First-principles data

monoclinic HfO2, (v_O–Ti_Hf) defect complex, charge -1, spin 1/2, on the O site with 3 Hf at a mean 2.08 Å, about C1 symmetry | HSE06 hybrid DFT | total spin population on the Hf atoms -0.11 electrons | total spin population on the O atoms 0.06 electrons | total spin population on the Ti atoms 1.06 electrons